DFT results

2H-MoSe2 (P63/mmc) with Ge on 2.08% of the Se sites (6.7×10²⁰ cm⁻³), bulk layered crystal, periodic array of neutral dopants, at the undoped r2SCAN+rVV10 lattice, no spin-orbit coupling by LAK on r²SCAN+rVV10 geometries (remark: not checked against measurements) => v/v0 of the valence band, unfolded, at the energy one hole per dopant would reach 0.78, unfolded valence-band spectral weight retained at the filling level for one hole per dopant atom 69 %, Ge site projection of the valence band at the Fermi level of one hole per dopant 2.2 %, original-atom share of the valence band before doping at the one-hole-per-dopant level 0.5 %
AlAs (F-43m) with a substitutional tellurium concentration of 1.4×10²¹ cm⁻³ (6.25% of the arsenic sublattice), periodically repeated neutral dopants, lattice constants fixed at the undoped r2SCAN values, no SOC by HSE06 on r²SCAN geometries (remark: not checked against measurements) => folding-corrected band slope dE/dk at the Fermi surface relative to the undoped band's 1.03, Bloch character of the unfolded band at the Fermi energy 96 %, Te-projected weight of the band at EF 4.8 %, replaced-atom character of the undoped band at the Fermi surface 2.2 %